{"formula": "BaCaGeSe4", "sg": "P21/m", "xc": "r2SCAN+rVV10", "mean Bader charge (Ba) [e]": 1.49, "mean Bader charge (Ca) [e]": 1.53, "mean Bader charge (Ge) [e]": 1.04, "mean Bader charge (Se) [e]": -1.01}
{"formula": "Rh5Hf3", "sg": "Pbam", "xc": "r²SCAN", "mean Bader charge (Hf) [e]": 1.71, "mean Bader charge (Rh) [e]": -1.03}
{"formula": "C34H28N4", "sg": "C2/m", "xc": "r2SCAN+rVV10", "mean Bader charge (C) [e]": 0.11, "mean Bader charge (H) [e]": 0.04, "mean Bader charge (N) [e]": -1.22}
{"formula": "Sc3RhAl3Sn2", "sg": "P-62m", "xc": "r²SCAN", "mean Bader charge (Sc) [e]": 1.50, "mean Bader charge (Rh) [e]": -3.74, "mean Bader charge (Al) [e]": 1.23, "mean Bader charge (Sn) [e]": -2.22}
{"formula": "Ir2Sr", "sg": "Fd-3m", "xc": "r²SCAN", "mean Bader charge (Sr) [e]": 1.33, "mean Bader charge (Ir) [e]": -0.67}
{"formula": "LaMgNi2Zn2", "sg": "P-3m1", "xc": "r²SCAN", "mean Bader charge (La) [e]": 1.45, "mean Bader charge (Mg) [e]": 1.56, "mean Bader charge (Ni) [e]": -0.99, "mean Bader charge (Zn) [e]": -0.51}
{"formula": "KMnCrSe3", "sg": "P21/m", "xc": "r²SCAN", "mean Bader charge (K) [e]": 0.82, "mean Bader charge (Mn) [e]": 0.98, "mean Bader charge (Cr) [e]": 1.25, "mean Bader charge (Se) [e]": -1.02}
{"formula": "tetragonal SnK2Cl6", "sg": "P4/mnc", "xc": "r2SCAN+rVV10", "mean Bader charge (K) [e]": 0.89, "mean Bader charge (Sn) [e]": 2.13, "mean Bader charge (Cl) [e]": -0.65}
{"formula": "cubic perovskite CeBaO3", "xc": "r²SCAN", "mean Bader charge (Ba) [e]": 1.61, "mean Bader charge (Ce) [e]": 2.32, "mean Bader charge (O) [e]": -1.31}
{"formula": "Sc2Zr2Co2In5", "sg": "P2/m", "xc": "r²SCAN", "mean Bader charge (Sc) [e]": 1.43, "mean Bader charge (Zr) [e]": 1.35, "mean Bader charge (Co) [e]": -1.31, "mean Bader charge (In) [e]": -0.59}
{"formula": "Sn2Ni3Y", "sg": "P-62m", "xc": "r²SCAN", "mean Bader charge (Y) [e]": 1.74, "mean Bader charge (Ni) [e]": -0.53, "mean Bader charge (Sn) [e]": -0.08}
{"formula": "Y2RuAu", "sg": "Fm-3m", "xc": "r²SCAN", "mean Bader charge (Y) [e]": 1.63, "mean Bader charge (Ru) [e]": -1.64, "mean Bader charge (Au) [e]": -1.61}
{"formula": "Cr4WHf", "sg": "F-43m", "xc": "r²SCAN", "mean Bader charge (Hf) [e]": 1.44, "mean Bader charge (W) [e]": -0.49, "mean Bader charge (Cr) [e]": -0.24}
{"formula": "Ta2GeC", "sg": "P63/mmc", "xc": "r²SCAN", "mean Bader charge (Ta) [e]": 1.50, "mean Bader charge (Ge) [e]": -1.00, "mean Bader charge (C) [e]": -2.00}
{"formula": "Ca2Ag3AlSn4", "sg": "P-4m2", "xc": "r²SCAN", "mean Bader charge (Ca) [e]": 1.44, "mean Bader charge (Ag) [e]": -0.59, "mean Bader charge (Al) [e]": 1.16, "mean Bader charge (Sn) [e]": -0.57}
{"formula": "A15 Ta3Au", "sg": "Pm-3n", "xc": "r²SCAN", "mean Bader charge (Ta) [e]": 0.60, "mean Bader charge (Au) [e]": -1.81}
{"formula": "Bi3Te2Se2", "sg": "C2/m", "xc": "r2SCAN+rVV10", "mean Bader charge (Bi) [e]": 0.86, "mean Bader charge (Te) [e]": -0.59, "mean Bader charge (Se) [e]": -0.69}
{"formula": "Y3Cu7Al2", "sg": "R-3m", "xc": "r²SCAN", "mean Bader charge (Y) [e]": 1.57, "mean Bader charge (Cu) [e]": -0.97, "mean Bader charge (Al) [e]": 1.05}
{"formula": "2H delafossite CuYO2", "xc": "r²SCAN", "mean Bader charge (Y) [e]": 2.23, "mean Bader charge (Cu) [e]": 0.54, "mean Bader charge (O) [e]": -1.39}
{"formula": "C13H9N5O5Zn", "sg": "C2/c", "xc": "r2SCAN+rVV10", "mean Bader charge (Zn) [e]": 1.41, "mean Bader charge (C) [e]": 0.48, "mean Bader charge (O) [e]": -0.86, "mean Bader charge (N) [e]": -0.89, "mean Bader charge (H) [e]": 0.13}
{"formula": "RbBrCl6", "sg": "C2/m", "xc": "r2SCAN+rVV10", "mean Bader charge (Rb) [e]": 0.88, "mean Bader charge (Br) [e]": 0.23, "mean Bader charge (Cl) [e]": -0.18}
{"formula": "V2TaB4", "sg": "Immm", "xc": "r²SCAN", "mean Bader charge (Ta) [e]": 1.58, "mean Bader charge (V) [e]": 1.11, "mean Bader charge (B) [e]": -0.95}
{"formula": "ZnBa2As2", "sg": "Cmc21", "xc": "r2SCAN+rVV10", "mean Bader charge (Ba) [e]": 1.31, "mean Bader charge (Zn) [e]": 0.31, "mean Bader charge (As) [e]": -1.47}
{"formula": "Ir2SrSi2", "sg": "Fddd", "xc": "r²SCAN", "mean Bader charge (Sr) [e]": 1.45, "mean Bader charge (Ir) [e]": -1.93, "mean Bader charge (Si) [e]": 1.20}